* Rb2HOCl (space group P2_1/m): DFT (PBEsol) (remark: doubtful) orientationally averaged effective hole mass (harmonic average) 7.720 m0